Cs2(NH2)I in #52 was studied in DFT-HSE06, where its enthalpy of formation equals -0.78 eV/atom. Nb5Co in Cmmm was studied in DFT-r2SCAN, where its enthalpy of formation equals 0.04 eV/atom. Within DFT-r2SCAN, hexagonal nickel nitride is found to have an enthalpy of formation of 0.03 eV/atom. Within DFT-HSE06, tin dioxide in #61 is found to have an enthalpy of formation of -1.63 eV/atom. When SnO2 (cassiterite, P42/mnm) is measured, the formation enthalpy is -581 kJ/mol (298 K). Ti3SiB4 in P63/mmc was studied in DFT-r2SCAN, where its enthalpy of formation equals -0.97 eV/atom. Within DFT-r2SCAN, germanium arsenide in #12 is found to have an enthalpy of formation of -0.06 eV/atom. Within DFT-r2SCAN, Na3CuCdMo3O12 in #206 is found to have an enthalpy of formation of -1.98 eV/atom. Ga5IrSi3O15 in P-1 was studied in DFT-HSE06, where its enthalpy of formation equals -2.15 eV/atom.